Computed values

Compound	Symmetry	System	Theory	Resistivity anisotropy ρ_max/ρ_min (r2SCAN, with any spin-orbit correction)	ρ_ph(77 K) from Ziman's formula (r2SCAN, with any SOC correction) [uOhm cm]	Relative increase in electron-phonon resistivity with temperature at 300 K in r²SCAN (spin-orbit correction included, if any) [% per K]	r2SCAN Drude scattering time τ of electrons at 300 K, including any SOC correction [fs]	Unscreened plasma frequency (r2SCAN, spin-orbit corrected where applicable) [eV]	ρ(300 K) for 8 nm × 8 nm wire (r2SCAN, SOC-corrected where applicable) [uOhm cm]
orthorhombic Cr6AlSi2B6	Cmmm, #65	spin-orbit: if heavy	DFT-r2SCAN	3.42	0.67	0.485	34.1	3.16	16.8